First-principles data

CuIn2AlO5 (space group P-6m2) / r2SCAN / magnetic moment per atom: 0.00 Bohr magnetons per atom
RhB (space group F-43m) / r2SCAN+rVV10 / magnetic moment per atom: 0.00 Bohr magnetons per atom
V6CoGa (space group P4/mmm) / r2SCAN (remark: the magnetic order is undecided) / magnetic moment per atom: 0.12 Bohr magnetons per atom
LuZn2AuTe4 (space group R3m) / r2SCAN+rVV10 / magnetic moment per atom: 0.00 Bohr magnetons per atom
LiZr2ON2 (space group I4/mmm) / r2SCAN / magnetic moment per atom: 0.00 Bohr magnetons per atom
PbLaBi3Si3O13 (space group P63) / r2SCAN / magnetic moment per atom: 0.00 Bohr magnetons per atom
SrCa2Co3N3 (space group Pmmm) / r2SCAN / magnetic moment per atom: 0.00 Bohr magnetons per atom
Na5Bi2Ti4Nb3O7F28 (space group P1) / r2SCANh / magnetic moment per atom: 0.00 Bohr magnetons per atom
Mg2VCO2 (space group I4/mmm) / r2SCAN / magnetic moment per atom: 0.00 Bohr magnetons per atom
Cu2ZnNiO4 (space group P2/c) / r2SCAN+U / magnetic moment per atom: 0.00 Bohr magnetons per atom
CuAu-ordered InGaP2 (space group P-4m2) / r2SCAN / magnetic moment per atom: 0.00 Bohr magnetons per atom
TiPd3 (space group P6_3/mmc) / PBEsol / magnetic moment per atom: 0.00 Bohr magnetons per atom
AgNb3Ru3Te8 (space group R3) / PBEsol / magnetic moment per atom: 0.00 Bohr magnetons per atom
LiMg11HgAu5Al6O24 (space group P-1) / r2SCAN+rVV10 / magnetic moment per atom: 0.00 Bohr magnetons per atom
Zn2GeO4 (space group R-3) / HSE06 / magnetic moment per atom: 0.00 Bohr magnetons per atom
Lu2CuFeO6 (space group P2_1/c) / r2SCAN+U / magnetic moment per atom: 0.30 Bohr magnetons per atom
Sr2La2HgZnTl2 (space group P-4m2) / r2SCAN / magnetic moment per atom: 0.00 Bohr magnetons per atom
HfV2O7 (space group Pa-3) / r2SCAN+U+rVV10 / magnetic moment per atom: 0.00 Bohr magnetons per atom
ZnBe4Se5 (space group R3m) / r2SCAN+rVV10 / magnetic moment per atom: 0.00 Bohr magnetons per atom
Li4ON2 (space group P4/mmm) / r2SCAN / magnetic moment per atom: 0.00 Bohr magnetons per atom
NaLu3Si2O9 (space group P2_1/c) / r2SCAN / magnetic moment per atom: 0.00 Bohr magnetons per atom
MgTc(BO3)2 (space group R-3) / r2SCANh (remark: the magnetic order is undecided) / magnetic moment per atom: 0.00 Bohr magnetons per atom
Ga4(O2)F10 (space group C2/m) / r2SCAN+rVV10 / magnetic moment per atom: 0.00 Bohr magnetons per atom
BiSnSe3 (space group R3m) / r2SCAN+rVV10 / magnetic moment per atom: 0.00 Bohr magnetons per atom
Ni3Pt7 (space group C2/m) / r2SCAN / magnetic moment per atom: 0.49 Bohr magnetons per atom
PtZn3 (space group Pm-3m) / r2SCAN / magnetic moment per atom: 0.00 Bohr magnetons per atom
ZnSc8Hf6N15 (space group R3m) / r2SCAN / magnetic moment per atom: 0.00 Bohr magnetons per atom
Nb3Bi2 (space group R-3m) / r2SCAN / magnetic moment per atom: 0.00 Bohr magnetons per atom
Rb2Pd3Te4 (space group Fmmm) / HSE06 / magnetic moment per atom: 0.00 Bohr magnetons per atom
LuIrSi3 (space group I4mm) / r2SCAN / magnetic moment per atom: 0.00 Bohr magnetons per atom
Rb2PbO3 (space group Cmc21) / HSE06+D3 / magnetic moment per atom: 0.00 Bohr magnetons per atom
AlAsO4 (space group P-1) / r2SCAN / magnetic moment per atom: 0.00 Bohr magnetons per atom